Calculated properties

Ti5C4O in Immm, (010) surface, 8.5 Å film by PBEsol => surface energy 1.69 J/m²
MgPd2Au5 in Pbam, Zn substituting for Au (site 3 of 3), 1 in 20 by PBEsol => density of states within about 0.4 eV of the Fermi energy 0.270 states/eV per atom
Ni3In4 in C2/m, (001) surface, 9.8 Å film by PBEsol => surface energy 1.10 J/m²
Ba₃O₅Si in No. 140, platinum dopant on a silicon site, 1 in 4 by PBEsol => calculated maximum bandgap in the neighbourhood of the Fermi energy 1.852 eV, calculated E_gap (HOMO-LUMO) 0.131 eV